Al6Cu2NiPt (space group P3m1) (-0.5% biaxial strain in the (0001) plane) was studied in PET-OMat-S (machine-learned potential), where its cell volume per atom equals 14.9 Å³ per atom. Pb7SSe5Te (space group R3m) (+1.5% uniaxial strain along [0001]) was studied in DFT-r2SCAN, where its cell volume per atom equals 29.9 Å³ per atom. AuInNi2 (space group P4/mmm) was studied in DFT-r2SCAN, where its cell volume per atom equals 14.4 Å³ per atom. Within DFT-r2SCAN, CoPd3Pt3 (space group R3m) (spins ferromagnetic) (remark: doubtful) is found to have a cell volume per atom of 14.6 Å³ per atom.